First-principles data

compound  space group  theory  ΔHf [eV atom⁻¹]
TlInP2  R3m  r²SCAN  -0.1
ZrCu2Ge2  I4/mmm  r²SCAN  -0.3